At the r2SCAN level, Y$_{2}$GaSi$_{2}$ (space group P4/mbm, #127) shows a mean Bader basin volume (Y) of 16.0 Å³, a mean Bader basin volume (Ga) of 23.1 Å³ and a mean Bader basin volume (Si) of 23.8 Å³.

At the r2SCAN level, Ca$_{2}$Pd$_{6}$P (space group R-3m, #166) shows a mean Bader basin volume (Ca) of 12.4 Å³, a mean Bader basin volume (Pd) of 19.7 Å³ and a mean Bader basin volume (P) of 13.0 Å³.

According to r²SCAN+U, Y$_{2}$MnCrO$_{6}$ (space group P2$_{1}$/c, #14) has a mean Bader basin volume (Y) of 12.0 Å³, a mean Bader basin volume (Mn) of 7.5 Å³, a mean Bader basin volume (Cr) of 7.6 Å³ and a mean Bader basin volume (O) of 12.1 Å³.

At the r2SCAN level, LaCu$_{6}$Al$_{5}$ (space group Fddd, #70) shows a mean Bader basin volume (La) of 21.2 Å³, a mean Bader basin volume (Cu) of 17.2 Å³ and a mean Bader basin volume (Al) of 10.7 Å³.

According to r2SCAN, La$_{2}$Cu$_{3}$ZnGe$_{4}$ (space group P-4m2, #115) has a mean Bader basin volume (La) of 21.6 Å³, a mean Bader basin volume (Cu) of 14.9 Å³, a mean Bader basin volume (Zn) of 15.0 Å³ and a mean Bader basin volume (Ge) of 20.2 Å³.

According to r2SCAN, LaZn$_{3}$As$_{3}$ (space group R-3, #148) has a mean Bader basin volume (La) of 22.2 Å³, a mean Bader basin volume (Zn) of 15.3 Å³ and a mean Bader basin volume (As) of 30.1 Å³.

According to r2SCAN, ZrK2RbF7 (space group Cm) has a mean Bader basin volume (Rb) of 26.4 Å³, a mean Bader basin volume (K) of 19.6 Å³, a mean Bader basin volume (Zr) of 9.8 Å³ and a mean Bader basin volume (F) of 16.4 Å³.

At the r2SCAN level, YNiSb (space group F-43m, #216) shows a mean Bader basin volume (Y) of 15.4 Å³, a mean Bader basin volume (Ni) of 17.1 Å³ and a mean Bader basin volume (Sb) of 30.9 Å³.

At the r²SCAN+rVV10 level, Ti$_{3}$SbS$_{8}$ (space group R-3m, #166) shows a mean Bader basin volume (Ti) of 8.9 Å³, a mean Bader basin volume (Sb) of 15.3 Å³ and a mean Bader basin volume (S) of 26.3 Å³.

According to r2SCAN, HoCuSb2 (space group P4/nmm) has a mean Bader basin volume (Ho) of 17.1 Å³, a mean Bader basin volume (Cu) of 14.9 Å³ and a mean Bader basin volume (Sb) of 29.0 Å³.

At the r2SCAN level, Ta$_{2}$MoZn (space group P4/mmm, #123) shows a mean Bader basin volume (Ta) of 16.1 Å³, a mean Bader basin volume (Mo) of 17.6 Å³ and a mean Bader basin volume (Zn) of 15.5 Å³.

According to r2SCAN, K$_{4}$CdPd$_{3}$O$_{8}$ (space group C2/m, #12) has a mean Bader basin volume (K) of 17.4 Å³, a mean Bader basin volume (Cd) of 15.7 Å³, a mean Bader basin volume (Pd) of 13.4 Å³ and a mean Bader basin volume (O) of 12.3 Å³.

At the r²SCAN+U level, URb3F7 (space group Cm) shows a mean Bader basin volume (Rb) of 26.2 Å³, a mean Bader basin volume (U) of 17.0 Å³ and a mean Bader basin volume (F) of 17.3 Å³.

According to r2SCAN, Hf$_{2}$Co$_{3}$Ni$_{4}$ (space group Fmmm, #69) has a mean Bader basin volume (Hf) of 12.7 Å³, a mean Bader basin volume (Co) of 12.0 Å³ and a mean Bader basin volume (Ni) of 13.0 Å³.

According to r²SCAN+U, CrUO4 (space group Pbcn) has a mean Bader basin volume (Cr) of 7.6 Å³, a mean Bader basin volume (U) of 15.4 Å³ and a mean Bader basin volume (O) of 12.6 Å³.

At the r²SCAN+U level, ZnFe$_{2}$F$_{6}$ (space group P2$_{1}$/c, #14) shows a mean Bader basin volume (Zn) of 8.6 Å³, a mean Bader basin volume (Fe) of 9.9 Å³ and a mean Bader basin volume (F) of 14.3 Å³.

At the r2SCAN level, Ca$_{4}$SiP$_{4}$ (space group P-43n, #218) shows a mean Bader basin volume (Ca) of 14.2 Å³, a mean Bader basin volume (Si) of 8.3 Å³ and a mean Bader basin volume (P) of 35.8 Å³.

At the r²SCAN+rVV10 level, C20H24Br2N8O6S2 (space group P-1) shows a mean Bader basin volume (C) of 10.3 Å³, a mean Bader basin volume (H) of 4.4 Å³, a mean Bader basin volume (O) of 17.3 Å³, a mean Bader basin volume (N) of 16.2 Å³, a mean Bader basin volume (S) of 5.1 Å³ and a mean Bader basin volume (Br) of 36.4 Å³.

At the r2SCAN level, Ag5VO4F2 (space group Amm2) shows a mean Bader basin volume (Ag) of 17.7 Å³, a mean Bader basin volume (V) of 7.5 Å³, a mean Bader basin volume (O) of 12.8 Å³ and a mean Bader basin volume (F) of 12.3 Å³.

According to r2SCAN, Ni$_{3}$Ga$_{2}$Al (space group P-3m1, #164) has a mean Bader basin volume (Ni) of 13.7 Å³, a mean Bader basin volume (Ga) of 12.1 Å³ and a mean Bader basin volume (Al) of 5.9 Å³.

According to r²SCAN+U, Cs$_{2}$TlCuF$_{6}$ (space group I4/mmm, #139) has a mean Bader basin volume (Cs) of 31.4 Å³, a mean Bader basin volume (Tl) of 19.6 Å³, a mean Bader basin volume (Cu) of 9.1 Å³ and a mean Bader basin volume (F) of 14.2 Å³.

According to r2SCAN, Ni5Pt7 (space group Pmmm) has a mean Bader basin volume (Ni) of 10.8 Å³ and a mean Bader basin volume (Pt) of 15.8 Å³.

At the r2SCAN level, SrGa2P2 (space group P2/m) shows a mean Bader basin volume (Sr) of 19.1 Å³, a mean Bader basin volume (Ga) of 17.4 Å³ and a mean Bader basin volume (P) of 29.0 Å³.

At the r²SCAN+U level, K17Fe5O16 (space group Cm) shows a mean Bader basin volume (K) of 20.6 Å³, a mean Bader basin volume (Fe) of 9.8 Å³ and a mean Bader basin volume (O) of 18.8 Å³.